DFT results

ScNi2Si2 (space group I4/mmm) / PBEsol / resistivity of a square wire of width 8 nm at 300 K: 17.2 μΩ·cm
Zr2PS2 (space group R-3m) / PBEsol / resistivity of a square wire of width 8 nm at 300 K: 59.4 μΩ·cm
Sr2CuGeSi2 (space group Fmmm) / PBEsol / resistivity of a square wire of width 8 nm at 300 K: 85.6 μΩ·cm
Pt2In3 (space group P-3m1) / PBEsol / resistivity of a square wire of width 8 nm at 300 K: 24.0 μΩ·cm
Ti5C3As2 (space group R-3m) / PBEsol / resistivity of a square wire of width 8 nm at 300 K: 42.6 μΩ·cm
DyAlGe (space group Cmcm) / PBEsol / resistivity of a square wire of width 8 nm at 300 K: 32.9 μΩ·cm
Sc4TiN5 (space group I4/mmm) / PBEsol / resistivity of a square wire of width 8 nm at 300 K: 46.2 μΩ·cm
gamma-MoC (space group P-6m2) / PBEsol / resistivity of a square wire of width 8 nm at 300 K: 19.2 μΩ·cm
La3CoZn (space group C2/m) / PBEsol / resistivity of a square wire of width 8 nm at 300 K: 142.6 μΩ·cm
Hf2ZrC2 (space group C2/m) / PBEsol / resistivity of a square wire of width 8 nm at 300 K: 31.6 μΩ·cm
Nb2VB6 (space group P6/mmm) / PBEsol / resistivity of a square wire of width 8 nm at 300 K: 17.4 μΩ·cm
Sc5O5N (space group C2/m) / PBEsol / resistivity of a square wire of width 8 nm at 300 K: 24.3 μΩ·cm
Li4Sn (space group R-3m) / PBEsol / resistivity of a square wire of width 8 nm at 300 K: 47.7 μΩ·cm
Er2Ru3Si5 (space group Ibam) / PBEsol / resistivity of a square wire of width 8 nm at 300 K: 168.1 μΩ·cm
Zr4RhGa (space group I422) / PBEsol / resistivity of a square wire of width 8 nm at 300 K: 48.1 μΩ·cm
Ti2Ge3Si (space group Pmma) / PBEsol / resistivity of a square wire of width 8 nm at 300 K: 36.3 μΩ·cm
ThCr2Si2-type SmNi2As2 / PBEsol / resistivity of a square wire of width 8 nm at 300 K: 34.2 μΩ·cm
ZrAs (space group Fm-3m) / PBEsol / resistivity of a square wire of width 8 nm at 300 K: 40.6 μΩ·cm